SevenNet-l3i5 (machine-learned potential) predicts that the V(F)^0 defect (next to 2 Mg and 1 Zn) in ordered Mg0.5Zn0.5F2 (Cmmm) (biaxial ε_∥ = -2% on (001) ≡ {001}_tet, 24 atoms/cell, μ_i from the pure elements) has a defect formation energy of 5.9 eV.

PBE predicts that the As(Ge) defect (site 3 of 3) in ordered Ge0.375Si0.625 (Pm) (doped with 8.33% arsenic) has a lattice constant a of 6.826 Å, a lattice constant b of 3.945 Å, a lattice constant c of 6.817 Å, a mean distance from the doped site to its 4 nearest neighbours of 2.473 Å and a change in volume per atom of -0.162 %.

SevenNet-0 (machine-learned potential) gives Fe2CoCu (Pmmm) (remark: doubtful: it relaxed to a cell whose proportions differ from the given one's by over 8%) a bulk modulus of 167 GPa.

r2SCAN+rVV10 gives the Br(Te) defect (site 2 of 3) in tsumoite (BiTe) (1 of 18 replaced) a calculated gap between filled and empty levels of 0.000 eV.

PBEsol predicts that the (100) surface of CoPtGeSi (Pmn21) (8.7 Å film) has a work function of 4.8 eV.

PBE gives a nanosheet of titanium tin sulfide TiSnS4 (C2/m) (2L) (remark: doubtful) a density of states within about 0.2 eV of the Fermi level of 0.141 states/eV per atom.

r2SCAN gives AuCu5Sn6 intermetallic (P-3m1) (remark: doubtful: it includes the strain energy of another functional's geometry) an energy of formation of 0.0 eV per atom.

PBEsol predicts that the ordered AlAs0.5Sb0.5(11-20) surface (R3m) (6.3 Å thick film) (remark: doubtful: it includes the strain energy of another functional's geometry) has a surface energy of 0.7 J/m².

RPBE+D3 gives CaZnBr4 (C2/m) a calculated band gap of 3.1 eV.

GFN1-xTB (tight binding) predicts that ordered CuBr0.5I0.5 (P3m1) has a volume of 27 Å³ per atom.

PBE gives the ordered Hf0.5Ti0.5N(110) surface (P4/mmm) (8.8 Å thick film) a density of states within about 0.2 eV of the Fermi level of 0.497 states/eV per atom.

PW91 gives the (100) surface of InBi (P4/nmm) (7.4 Å film) (remark: doubtful) a density of states within about 0.2 eV of the Fermi level of 0.595 states/eV per atom.

PBEsol predicts that the C(10-11) surface (R-3) (film thickness: 13.4 Å, termination: H) has a surface energy relative to the bulk and H2 molecules of -1.591 J/m².

r2SCAN predicts that the Ge(Si) defect (next to 3 Co, 1 Ni and 1 Si) in hafnium cobalt nickel silicide HfCoNiSi2 (C2/m) (1 of 12 replaced) has a lattice constant a of 10.37 Å, a lattice constant b of 3.707 Å, a lattice constant c of 7.409 Å, a mean distance from the doped site to its 5 nearest neighbours of 2.306 Å and a change in volume per atom of 0.673 %.

PBEsol gives the cadmium mercury zinc sulfide CdHgZn2S4 (P3m1) a lattice constant a of 3.939 Å and a lattice constant c of 13.12 Å.

PBE predicts that ordered Zr0.5Ti0.5Si2 (C2/m) (remark: doubtful: it includes the strain energy of another functional's geometry) has an energy of formation of -0.6 eV per atom.